| Compound | Case | Method | Remark | Result |
|---|---|---|---|---|
| 2L α-In2Se3 (tetrahedral sides inward, AcBbA/BcCaB → AcBbA/CaAbC sliding) | out-of-plane pressure of 0.5 GPa, stacking labeled bottom to top, anions in uppercase | r2SCAN+rVV10 | not checked against measurements; a layer's own planes slip at some shifts, so it may keep its form only by symmetry; a change to the β form may be easier than sliding | sliding energy barrier 25.90 meV per unit cell; areal sliding energy barrier 1.844 meV Å⁻² |
| bilayer of α-In2Se3-type Ga2Se3 (fourfold side down) on α-In2Se3-type Ga2Se3 (fourfold side up) sliding from AcBbA BaAcB to AcBbA CbBaC stacking | bottom-up stacking notation, uppercase anions | rev-vdW-DF2 | not checked against measurements; sensitive to the choice of valence shells; a change to the β form may be easier than sliding | sliding barrier (out of AcBbA CbBaC stacking) 19.00 meV per unit cell; sliding barrier per area (out of AcBbA CbBaC stacking) 1.513 meV/Å²; sliding barrier (out of AcBbA BaAcB stacking) 12.57 meV per unit cell |